First-principles data

Crystal  Symmetry  Method  Remark  E − E_fcc [meV/atom]
Xe  #194  HSE06+D3  -  0.06
hcp Ru  -  RPA@r2SCAN  -  -108.6
Pt  #166  RPA@r2SCAN  doubtful: it includes the strain energy of another functional's geometry  83.39
Rh  #63  MEAM (force field)  -  133.9